Calculated properties

We ran PBEsol on ordered Ta0.5Nb0.5As (Imm2, No. 44) and found that its formation energy from the elements is -0.68 eV/atom.

When CaPb2O5 (P-1, No. 2) is calculated with MGGAC, the median ħω of optical transitions is 6.000 eV.

When BaGaP2O8 (C2/m, No. 12) is calculated with r²SCAN, the lattice parameter a is 8.104 Å, the unit cell dimension b is 5.171 Å, the lattice parameter c is 7.771 Å, the density ρ is 4.060 g/cm^3, the avg. NN distance rNN is 1.666 Å and the β angle of the conventional unit cell is 94.34 °.

We ran PBEsol on AuAg6 (R-3m, No. 166) (at a pressure of 10 GPa) and found that its cell volume per atom is 15.7 Å³ per atom.

We ran rMS-RPBEl on FeAl5 (P-62m, No. 189) (FM state) and found that its cell volume per atom is 14.5 Å³ per atom.

We ran vdW-DF on Ga5As2Sb3 (R3m) (+0.75% biaxial strain in the (0001) plane) and found that its N(E) within ~0.2 eV of EF is 0.056 states/eV per atom, its ΔE vs. the undeformed cell is 0.996 meV per atom and its mean in-plane stress (negative in compression) is 0.714 GPa.

We ran revTPSS on D024 TiPt3 (P63/mmc, No. 194) (remark: doubtful: the average over energy may be far from the value at the Fermi level itself, and can even change the other way) and found that its N(E) within ~0.4 eV of EF is 0.538 states/eV per atom.

When SnCd2HgS4 (I-42m, No. 121) is calculated with r²SCAN, the cell volume per atom is 27.6 Å³ per atom.

When Ba2TiSnO6 (P4/mmm, No. 123) (sheared by +3.6% between the [001] and [110] axes) is calculated with PBEsol, the harmonic mean of the directional hole effective masses is 1.102 m_0, the ΔE vs. the undeformed cell is 5.869 meV per atom and the σ_shear is 3.924 GPa.

We ran HSE06 on Sc3SnO2 (P63/mmc, No. 194) (with the lattice vectors of Sc3SnN2) and found that its N(E) within ~0.4 eV of EF is 0.374 states/eV per atom.

We ran r²SCAN-L on Fe5Ga2Si (I4/mmm, No. 139) (under biaxial strain of +1.5% in the (001) plane) and found that its magnetic moment is 0.29 μB/atom.

When ReW3S7Te (P3m1, No. 156) is calculated with r²SCAN, the magnetic moment is 0.05 μB/atom.